Calculated properties

We ran RPBE on r2SCAN geometries on amorphous Ta₇₅Si₂₅ with one added Y atom (relaxed from the largest voids, site-averaged) (remark: not checked against measurements; a learned potential made the glass) and found that its solution energy with respect to elemental bulk Y is 2.82 eV.

We ran r2SCAN ΔSCF on r2SCAN+rVV10 geometries on a C atom (in C5H7O2; bonded to O and 2 C; one of 2 alike) of reacted acetylacetone (enol) (split into C5H7O2 (on Al) and H (on O)) on clean α-Al₂O₃(0001) surface (surface coverage 0.73 nm⁻²) (remark: not checked against measurements; other products may be lower; less sure, as electrons probably drifted into a level that the hole pulls down) and found that its ΔEB(C 1s) relative to C bonded to O and 2 C in the free Hacac molecule, C–O 1.25 Å, C–C 1.43–1.50 Å is -0.34 eV and its final-state (screening) part of the C 1s shift (relative to C bonded to O and 2 C in gaseous Hacac, C-O 1.25 Å, C-C 1.43 to 1.50 Å) is -1.24 eV.